First-principles data

Compound  Space group  observed  Theory  Calculated band gap Eg [eV]
Pd2Re  Cmcm, orthorhombic  -  HSE06 hybrid DFT  0.00
SnBaO3  Pnma, orthorhombic  SnBaO3 (perovskite, Pm-3m): band gap = 3.1 eV  DD-RSH-CAM  5.82
ordered Mg0.5Zn1.5SiS4  R-3m, rhombohedral  -  HSE06 hybrid DFT  1.67
Nb2ZrN3  R32, rhombohedral  -  optB88-vdW  0.00
B4P2AsSb  P-4m2, tetragonal  -  HSE06 hybrid DFT  1.32
W2O2I7Br  P1  -  r2SCAN meta-GGA  0.00
NiIr2La2  Immm, orthorhombic  -  r2SCAN meta-GGA  0.00
ordered CuIn0.5Ga0.5Se2  I-4, tetragonal  -  MGGAC  1.79